Q: What does GGA-PBEsol give for a neutral rhodium vacancy (next to 7 Pt, 4 Rh and 1 Ta) in TaRh6Pt5 (space group Cmmm) (supercell of 36 atoms)?
A: The density of states within about 0.4 eV of the Fermi energy is 1.153 states/eV per atom.

Task: estimate the HSE06 result for a cobalt substitutional on manganese in MnAl12 (space group Im-3) (1 out of 4).
Answer: density of states within about 0.4 eV of the Fermi energy 0.238 states/eV per atom

Task: estimate the HSE06 result for a bismuth substitutional on niobium in niobium gallium carbide MAX phase (1 out of 16).
Answer: density of states within about 0.4 eV of the Fermi energy 0.331 states/eV per atom

Task: estimate the mBEEF result for a lanthanum substitutional on titanium (6-fold site) in Ti3C2Si MAX phase (La doping level: 5.56%).
Answer: density of states within about 0.4 eV of the Fermi energy 0.312 states/eV per atom

Task: estimate the LDA result for a phosphorus substitutional on silicon (site 7 of 10) in Sn2Si5 (space group P1) (1 out of 20).
Answer: density of states within about 0.4 eV of the Fermi energy 0.208 states/eV per atom

Q: What does GGA-PBEsol give for neutral antisite gadolinium on the indium sublattice in L21 GdAu2In (supercell of 32 atoms)?
A: The density of states within about 0.4 eV of the Fermi energy is 0.625 states/eV per atom, the spin polarization P close to the Fermi level is -34.25 %, the net magnetic moment of the simulation cell (spin only) is 63.67 μB and the maximum atom-resolved spin moment is 6.996 μB.

Task: estimate the r2SCAN+SOC result for CaAu2In (space group Fm-3m).
Answer: density of states within about 0.4 eV of the Fermi energy 0.352 states/eV per atom

Task: estimate the HSE12s result for ScHfZrZn3 (space group I4/mmm).
Answer: density of states within about 0.4 eV of the Fermi energy 0.523 states/eV per atom and E_mix (ref. ScZr2Zn3 and ScHf2Zn3, both P4/mmm) -0.506 meV/atom

Q: What does r2SCAN+rVV10 give for Hf substituting for Mo in TaWMo2Se8 (space group P-6m2) (1 in 6)?
A: The density of states within about 0.4 eV of the Fermi energy is 0.329 states/eV per atom.

Q: What does r²SCAN give for a neutral hafnium vacancy in ordered Hf0.5Ti1.5P (space group I4mm) (supercell of 30 atoms)?
A: The density of states within about 0.4 eV of the Fermi energy is 0.667 states/eV per atom.

Q: What does rVV10 give for a neutral tin vacancy in MnSnSe4 (space group C2/m) (supercell of 36 atoms)?
A: The density of states within about 0.4 eV of the Fermi energy is 0.515 states/eV per atom, the spin polarization P close to the Fermi level is 5.78 %, the net magnetic moment of the simulation cell (spin only) is 14.39 μB and the maximum atom-resolved spin moment is 2.930 μB.

Task: estimate the optB88-vdW result for Y2Fe2CSn2 (space group C2/m).
Answer: density of states within about 0.4 eV of the Fermi energy 0.613 states/eV per atom

Task: estimate the GGA-PBEsol result for a neutral germanium vacancy in Cr4InGeC2 (space group P-6m2) (supercell of 32 atoms).
Answer: density of states within about 0.4 eV of the Fermi energy 0.949 states/eV per atom, spin polarization P close to the Fermi level 2.48 %, net magnetic moment of the simulation cell (spin only) 0.761 μB and maximum atom-resolved spin moment 0.489 μB

Q: What does r²SCAN give for a neutral C interstitial in NiGe2 (space group Fm-3m) (24-atom cell)?
A: The density of states within about 0.4 eV of the Fermi energy is 0.381 states/eV per atom.

Task: estimate the HSE06 result for a platinum substitutional on nickel in ZrNiSi (space group P4/nmm) (1 out of 8).
Answer: density of states within about 0.4 eV of the Fermi energy 0.368 states/eV per atom

Q: What does HSE12 give for Ba2AuTe2F2 (space group P-4m2)?
A: The density of states within about 0.4 eV of the Fermi energy is 0.350 states/eV per atom.

Q: What does r2SCAN+SOC give for a molybdenum substitutional on titanium (site 3 of 3) in Ti3W3Al2C4 (space group P3m1) (Mo doping level: 16.7%)?
A: The density of states within about 0.4 eV of the Fermi energy is 0.474 states/eV per atom.

Q: What does r²SCAN give for VW4O12 (space group I4/mmm)?
A: The density of states within about 0.4 eV of the Fermi energy is 0.292 states/eV per atom, the spin polarization P close to the Fermi level is 27.45 % and the maximum atom-resolved spin moment is 2.105 μB.

Q: What does r²SCAN give for PdAuAl2 (space group Pmn2_1)?
A: The density of states within about 0.4 eV of the Fermi energy is 0.233 states/eV per atom.

Q: What does HSE06 give for Au5GaSn4 (space group P1)?
A: The density of states within about 0.4 eV of the Fermi energy is 0.346 states/eV per atom.

Q: What does SG4 give for a selenium substitutional on sulfur (site 3 of 4) in HfZr2TaS8 (space group C2/m) (1 out of 16)?
A: The density of states within about 0.4 eV of the Fermi energy is 0.290 states/eV per atom.

Q: What does GAM give for TaCu2Zn3 (space group P4/mmm)?
A: The density of states within about 0.4 eV of the Fermi energy is 0.357 states/eV per atom.

Task: estimate the optB88-vdW result for CaLa5Au6 (space group Immm).
Answer: density of states within about 0.4 eV of the Fermi energy 0.868 states/eV per atom

Task: estimate the HSE06 result for a neutral oxygen interstitial defect in Ru5Co (space group R32) (supercell of 24 atoms).
Answer: density of states within about 0.4 eV of the Fermi energy 0.666 states/eV per atom

Q: What does GGA-PBEsol give for Fe substituting for Ru in CaRu2BGe2 (space group P4/mmm) (1 in 8)?
A: The density of states within about 0.4 eV of the Fermi energy is 0.401 states/eV per atom.

Task: estimate the HSEsol result for Zr6RhAs2 (space group P31m).
Answer: density of states within about 0.4 eV of the Fermi energy 0.598 states/eV per atom

Task: estimate the rMS-RPBEl result for Ti5In3 (space group Cmmm).
Answer: density of states within about 0.4 eV of the Fermi energy 1.163 states/eV per atom

Q: What does GGA-PBEsol give for a zirconium substitutional on calcium in CaAgZn4 (space group F-43m) (1 out of 4)?
A: The density of states within about 0.4 eV of the Fermi energy is 0.439 states/eV per atom.

Task: estimate the r2SCAN+SOC result for a titanium substitutional on zirconium in ZrNbCu2Si4 (space group P4mm) (1 out of 4).
Answer: density of states within about 0.4 eV of the Fermi energy 0.211 states/eV per atom

Q: What does HSE06 give for Sc6AsS5 (space group C2/m)?
A: The density of states within about 0.4 eV of the Fermi energy is 0.382 states/eV per atom.

Q: What does r2SCAN+rVV10 give for Mg2PdZn5 (space group I4/mmm)?
A: The density of states within about 0.4 eV of the Fermi energy is 0.288 states/eV per atom.

Task: estimate the GGA-PBEsol result for Hf2NbCN2 (space group I4mm).
Answer: density of states within about 0.4 eV of the Fermi energy 0.309 states/eV per atom